DFT results

- cesium rhodium aluminum telluride CsRh<sub>10</sub>Al<sub>8</sub>Te<sub>2</sub> (I4/mmm): r²SCAN bulk modulus K 89 GPa